Simulation summary

## Li2SiO3 (Cmc21), +1.2% uniaxial strain along [010]
PBEsol results
lowest optical phonon at the zone centre (negative if imaginary): 202.2 cm⁻¹
mean electronic relative permittivity: 2.718
long-wavelength refractive index (mean over directions): 1.649
experiment: unstrained Li2SiO3 (Cmc21): refractive index 1.604 (greatest principal value)

## CsTcBr6 (R-3m, No. 166)
PET-MAD-S 1.6 (machine-learned potential) results
lowest optical phonon at the zone centre (negative if imaginary): 13.11 cm⁻¹

## Nb6MoRu (Pmmm, No. 47)
MACE-MPA-0 (machine-learned potential) results
lowest optical phonon at the zone centre (negative if imaginary): 127.8 cm⁻¹

## MoIrCuAl5 (P3m1, No. 156)
PET-OMat-S (machine-learned potential) results
lowest optical phonon at the zone centre (negative if imaginary): 79.50 cm⁻¹

## K4HF3 (Pm-3m, No. 221)
PBEsol results
lowest optical phonon at the zone centre (negative if imaginary): 86.19 cm⁻¹
mean electronic relative permittivity: 2.210
long-wavelength refractive index (mean over directions): 1.486
birefringence (extraordinary less ordinary index): 0.000

## V5CuFe4 (P4/mmm, No. 123)
rVV10 results
lowest optical phonon at the zone centre (negative if imaginary): 71.88 cm⁻¹

## SrMg2Ag2 (I4/mmm, No. 139)
r2SCAN results
lowest optical phonon at the zone centre (negative if imaginary): 82.19 cm⁻¹

## ZnSiO3 (R-3c, No. 167)
PBEsol results
lowest optical phonon at the zone centre (negative if imaginary): -65.68 cm⁻¹

## WFe2Ni5 (I4/mmm, No. 139)
PET-OMat-S (machine-learned potential) results
lowest optical phonon at the zone centre (negative if imaginary): 88.53 cm⁻¹

## Zr4NiPdGe2Si2 (Cm, No. 8)
PET-OMat-S (machine-learned potential) results
lowest optical phonon at the zone centre (negative if imaginary): 99.22 cm⁻¹

## LiAg4Zn4 (I4/mmm, No. 139)
PBEsol results
lowest optical phonon at the zone centre (negative if imaginary): 84.90 cm⁻¹

## ZnAlSbSe (R3m)
PBEsol results
lowest optical phonon at the zone centre (negative if imaginary): 48.79 cm⁻¹

## Mn4NiGa5 (P4/mmm, No. 123)
PET-OMat-S (machine-learned potential) results
lowest optical phonon at the zone centre (negative if imaginary): 58.36 cm⁻¹

## HfMgTi2As2 (I4mm, No. 107)
SevenNet-0 (machine-learned potential) results
lowest optical phonon at the zone centre (negative if imaginary): 89.33 cm⁻¹

## ordered Sc0.6In0.4N (Immm, No. 71), +1.5% biaxial strain in the (100) plane
r2SCAN results
lowest optical phonon at the zone centre (negative if imaginary): 107.6 cm⁻¹
mean electronic relative permittivity: 8.765
long-wavelength refractive index (mean over directions): 2.961

## Ag2AuSn (P3m1)
PET-OMat-S (machine-learned potential) results
lowest optical phonon at the zone centre (negative if imaginary): 38.74 cm⁻¹

## SiHBr3 (P63, No. 173), at 4 GPa
PET-OMAD-S+D3(BJ) (machine-learned potential) results
lowest optical phonon at the zone centre (negative if imaginary): 61.60 cm⁻¹

## Ti2NiCd5 (I4/mmm, No. 139)
HSE06 results
lowest optical phonon at the zone centre (negative if imaginary): 80.16 cm⁻¹

## Pt2Cu4Al (R3m, No. 160)
PET-OMat-S (machine-learned potential) results
lowest optical phonon at the zone centre (negative if imaginary): 32.17 cm⁻¹

## Zr2PdS6 (P-1, No. 2)
SevenNet-0+D3(BJ) (machine-learned potential) results
remark: doubtful: it relaxed to a cell whose proportions differ from the given one's by over 8%
lowest optical phonon at the zone centre (negative if imaginary): 70.28 cm⁻¹

## ZrCo3Al2 (P4/mmm, No. 123)
MACE-MPA-0 (machine-learned potential) results
lowest optical phonon at the zone centre (negative if imaginary): 103.7 cm⁻¹

## MnNi3S4 (P-43m, No. 215)
PET-OMat-S (machine-learned potential) results
lowest optical phonon at the zone centre (negative if imaginary): 110.8 cm⁻¹

## MnIrCoAl (P4/nmm)
PET-OMat-S (machine-learned potential) results
lowest optical phonon at the zone centre (negative if imaginary): 100.1 cm⁻¹

## In5PBi2Sb2 (I-4m2, No. 119)
MACE-MPA-0 (machine-learned potential) results
lowest optical phonon at the zone centre (negative if imaginary): 24.03 cm⁻¹

## Ti5Mo4Ir (P4/mmm, No. 123)
PBEsol results
lowest optical phonon at the zone centre (negative if imaginary): 35.03 cm⁻¹

## Fe4Ir2GaSi (P-4m2)
PBEsol results
lowest optical phonon at the zone centre (negative if imaginary): 77.68 cm⁻¹

## C12H4I4O2S4 (P-1), at 3 GPa
r2SCAN+D3(BJ) results
lowest optical phonon at the zone centre (negative if imaginary): 48.37 cm⁻¹

## LiZrCoSi (F-43m, No. 216)
MACE-MPA-0+D3(BJ) (machine-learned potential) results
lowest optical phonon at the zone centre (negative if imaginary): 199.9 cm⁻¹

## Pt3Cu2Al (Cmmm, No. 65)
r2SCAN results
lowest optical phonon at the zone centre (negative if imaginary): 74.32 cm⁻¹

## Ba2CoNi3P8 (P-4m2)
SevenNet-l3i5 (machine-learned potential) results
lowest optical phonon at the zone centre (negative if imaginary): 59.45 cm⁻¹

## Ru2NiCuAl6 (Amm2, No. 38)
PET-OMat-S (machine-learned potential) results
lowest optical phonon at the zone centre (negative if imaginary): 40.96 cm⁻¹

## Ba6NiMn (P-31c, No. 163)
PBEsol results
remark: not the ground state
lowest optical phonon at the zone centre (negative if imaginary): 26.35 cm⁻¹